| Compound | Symmetry | Theory | Result |
|---|---|---|---|
| MoWZrO₇ | P1̄, #2 | r2SCAN+rVV10 | net spin moment 0.0 μ_B/atom |
| Ir₂PtO₆ | Pnma, #62 | r²SCAN | formation energy -0.8 eV per atom |
| Fe5Al4 | I4/mmm | r²SCAN | largest site-resolved magnetic moment 2.82 μ_B; magnetic polarization J 1.25 T; magnitude of the spin polarisation of the Fermi-level density of states 40 %; E(lowest non-FM order) − E(FM) 119 meV per magnetic atom |
| MgNa₂As₂ | P4/mbm, #127 | r2SCAN+rVV10 | net spin moment 0.0 μ_B/atom |
| AgCrGe₂ | Amm2, #38 | r²SCAN | formation energy 0.1 eV per atom |
| ScLaSr₃N₄ | P2₁/c, #14 | r²SCAN | formation energy -1.2 eV per atom |
| MnTi₂Sc | Pmmn, #59 | r²SCAN | formation energy 0.0 eV per atom |
| Sr₆Ge | Pm, #6 | r²SCAN | formation energy -0.2 eV per atom |